DFT results

polar orthorhombic ZrO2 with Ti substituting for 12.5% of the cations, stress-free, Zr28Ti4O64 SQS supercell, one configuration / HSE06 hybrid DFT (remark: not checked against measurements) / lattice constant a 5.304 Å / lattice constant b 5.015 Å / lattice constant c 5.063 Å
wurtzite GaN with Sc on 33.3% of the cation sites, (0001) film at +2% biaxial strain, one quasi-random Ga32Sc16N48 cell / DFT (PBEsol) (remark: not checked against measurements) / lattice constant a 3.365 Å / lattice constant c 5.073 Å